Simulation summary

Compound  Case  Theory  Remark  Change in E_ads with respect to the pristine surface (positive = less strongly bound) [eV]
MoO2Br2* on Mo3Si(110) (Si-terminated) with 7.4 Br per nm² pre-adsorbed  slab area 1.35 × 10⁻¹⁴ cm² per cell  RPBE//rev-vdW-DF2  the same calculation in rev-vdW-DF2 missed its lab check on clean surfaces; it may split as it lands; it binds differently on the clean surface  1.53
N2 adsorbate on the Ru(0001) slab with a pre-existing adlayer of 1.9 Cp rings/nm²  slab area 1.59 × 10⁻¹⁴ cm² per cell  rev-vdW-DF2  this method missed its lab check on clean surfaces; the clean surface's cell may differ in width  -0.12
H2 on Br-precovered Mo(321) (7.2 Br/nm²)  slab area 1.11 × 10⁻¹⁴ cm² per cell  RPBE//rev-vdW-DF2  the same calculation in rev-vdW-DF2 missed its lab check on clean surfaces; it may split as it lands  0.33
CHOH on Ir(111) in the presence of preadsorbed acac (3.1 ligands/nm²)  1.61 nm² cell, acac: acetylacetonate  optB88-vdW//rev-vdW-DF2  the same calculation in rev-vdW-DF2 missed its lab check on clean surfaces; the layer rearranges into a lower form than its reference; the layer has a lower arrangement that the search missed; the search may have missed a lower arrangement of the layer; the clean surface's cell may differ in width  0.91
SiH3N(CH3)2* on Co/Si-terminated CoSi(100) with 1.9 EtCp/nm²  slab area 1.56 × 10⁻¹⁴ cm² per cell  rev-vdW-DF2  this method missed its lab check on clean surfaces; an adsorbed state may be short-lived; it may split as it lands; the clean surface's cell may differ in width  0.63
N2O adsorbed on Rh(111) precovered with 1.9 (EtCp) per nm²  1.57 nm² cell  optB88-vdW//rev-vdW-DF2  the same calculation in rev-vdW-DF2 missed its lab check on clean surfaces; the clean surface's cell may differ in width  -0.37
Al(CH3)2* on RuAl(100) (Al-terminated) with 13.0 F per nm² pre-adsorbed  slab area 1.07 × 10⁻¹⁴ cm² per cell  RPBE//rev-vdW-DF2  the same calculation in rev-vdW-DF2 missed its lab check on clean surfaces; the surface itself rearranges; it binds differently on the clean surface  -1.86
H2(ads) on (Al,Rh)-terminated RhAl(110) with CH3(ads) already present at 8.9 nm⁻²  slab area 1.01 × 10⁻¹⁴ cm² per cell  optB88-vdW//rev-vdW-DF2  the same calculation in rev-vdW-DF2 missed its lab check on clean surfaces; it may split as it lands; it binds differently on the clean surface  0.33